DFT results

* Y3BO3N2 (space group P-6m2): DFT-r2SCAN heat of formation -2.78 eV/atom
* ErCrCoSi2 (space group P4/nmm): DFT-r2SCAN heat of formation -0.66 eV/atom
* CaBa4Ge (space group No. 8): DFT-r2SCAN heat of formation -0.24 eV/atom
* Li2Hg2Te3 (space group R-3m): optB86b-vdW heat of formation -0.39 eV/atom
* Al2Ba2Se5 (space group No. 14): DFT-r2SCAN heat of formation -1.69 eV/atom
* HfSr3O5 (space group No. 123): DFT-r2SCAN heat of formation -3.28 eV/atom
* TaCoZn3N4 (space group No. 14): DFT-r2SCAN heat of formation -0.34 eV/atom
* FeTlO2 (space group No. 136): r2SCAN+U heat of formation -1.26 eV/atom